DFT results

| formula | symmetry | functional | average plasma frequency [eV] |
|---|---|---|---|
| orthorhombic BaW2P2 | Amm2, no. 38 | r²SCAN, from the Fermi surface | 1.90 |